Simulation summary

According to r2SCAN, the calcium titanium oxide CaTi3O7 [Pnma] has a G of 40.4 GPa, a Young's modulus (Y) of 94.3 GPa, a lateral contraction ratio ν of 0.17, a density of 3.37 g/cc, a K of 29.3 GPa and an A_U of 3.8. According to r²SCAN+U, MnCrGeF6 [Cc] has a G of 9.1 GPa, a Young's modulus (Y) of 22.6 GPa, a lateral contraction ratio ν of 0.25, a density of 3.48 g/cc, a K of 14.1 GPa and an A_U of 1.5. According to r2SCAN, intermetallic Mg3Zn2In2 [C2/m] has a G of 23.0 GPa, a Young's modulus (Y) of 59.7 GPa, a lateral contraction ratio ν of 0.30, a density of 4.93 g/cc, a K of 48.9 GPa and an A_U of 0.24. According to r²SCAN+rVV10, C22H28N2O4 [P-1] has a G of 6.3 GPa, a Young's modulus (Y) of 16.5 GPa, a lateral contraction ratio ν of 0.30, a density of 1.36 g/cc, a K of 12.9 GPa and an A_U of 7.5. According to r2SCAN, V5NiPd4 [P4/mmm] has a G of 78.0 GPa, a Young's modulus (Y) of 202 GPa, a lateral contraction ratio ν of 0.30, a density of 8.92 g/cc, a K of 165 GPa and an A_U of 2.3. According to r2SCAN, the palladium titanium sulfide PdTi2S4 [C2/m] has a G of 36.3 GPa, a Young's modulus (Y) of 95.7 GPa, a lateral contraction ratio ν of 0.32, a density of 4.49 g/cc, a K of 85.9 GPa and an A_U of 1.6. At the r²SCAN+rVV10 level, Mg3MnTe4 [Pmn21] shows a G of 12.3 GPa, a Young's modulus (Y) of 33.5 GPa, a lateral contraction ratio ν of 0.36, a density of 4.03 g/cc, a K of 39.6 GPa and an A_U of 0.18. At the r2SCAN level, itsiite (Ba2CaSi4B2O14) shows a G of 47.5 GPa, a Young's modulus (Y) of 122 GPa, a lateral contraction ratio ν of 0.28, a density of 3.62 g/cc, a K of 93.3 GPa and an A_U of 0.06.